compound, space group, method, real permittivity ε′ at 633 nm, imaginary part of the dielectric constant at a wavelength of 633 nm
MnNiGa2, P4/mmm, DFT (r2SCAN), 1.6, 17
Ba3Au2Al9, Immm, DFT (r2SCAN), 3.5, 25
Zr3Co2RuGa3, P-62m, DFT (r2SCAN), 13, 25
La2Ru2Ga2B, C2/m, DFT (r2SCAN), 4.2, 17
GdAg6O8Cl, Fm-3m, DFT (r2SCAN), 4.0, 2.7
HfRhCuSn, F-43m, DFT (r2SCAN), 4.6, 16
MgPt5Au2, I4/mmm, DFT (r2SCAN), -14, 26
AuZn7, Fm-3m, DFT (r2SCAN), -34, 10
LaNiSb, I41md, DFT (r2SCAN), 3.3, 13
Ca3Pd4Bi2As2, P-3m1, DFT (r2SCAN), 2.8, 26
CuZnSb2, P-3m1, DFT (r2SCAN), -15, 15
BaPd6In6, Immm, DFT (r2SCAN), -4.3, 16